First-principles data

At the HSE06 level, the Fe–O complex (Fe$_{Ga}$–O$_{N}$) in wurtzite GaN (charge 0, spin 2, about Cs symmetry, nucleus: Ga with 4 N at 1.92 to 1.96 Å, 3.12 Å from the atom with the most spin, mean of 2 alike) (remark: the isotropic part lacks core polarization) shows an A$_{iso}$(⁶⁹Ga) of 10.3 MHz and an anisotropic part (A∥ − a$_{iso}$)/2 of the ⁶⁹Ga hyperfine interaction of 0.83 MHz. At the r2SCAN on HSE06 geometries level, the Sn–Zn complex (Sn$_{Ga}$–Zn$_{Ga}$) in β-Ga$_{2}$O$_{3}$ (charge +1, spin 1/2, on the Ga site with 4 O at a mean 1.84 Å and the Ga site with 6 O at a mean 2.00 Å, about Cs symmetry, nucleus: Ga with 4 O at 1.83 to 1.87 Å, 4.44 Å from the atom with the most spin, mean of 2 alike) (remark: the isotropic part lacks core polarization; in a test radical the isotropic part was over 25% off the all-electron value) shows an A$_{iso}$(⁶⁹Ga) of -6.00 MHz and an anisotropic part (A∥ − a$_{iso}$)/2 of the ⁶⁹Ga hyperfine interaction of 0.72 MHz. According to PBEsol on HSE06 geometries, the Te–vacancy complex (Te$_{As}$–V$_{Ga}$) in ZB GaAs (charge -1, spin 1/2, about Cs symmetry, nucleus: Ga with 4 As at 2.45 to 2.48 Å, 2.45 Å from the atom with the most spin, mean of 2 alike) (remark: sensitive to the k-mesh; the isotropic part lacks core polarization) has an A$_{iso}$(⁶⁹Ga) of -7.04 MHz and an anisotropic part (A∥ − a$_{iso}$)/2 of the ⁶⁹Ga hyperfine interaction of 4.64 MHz. According to HSE06, antisite Ga on the P sublattice (Ga$_{P}$) in zinc-blende GaP [No. 216] (charge +1, spin 3/2, about Td symmetry, nucleus: Ga with 4 Ga at 2.54 to 2.56 Å, part of the defect and with the most spin) (remark: the ground state is unsure; the isotropic part lacks core polarization) has an A$_{iso}$(⁶⁹Ga) of -130 MHz and an anisotropic part (A∥ − a$_{iso}$)/2 of the ⁶⁹Ga hyperfine interaction of 0.00 MHz.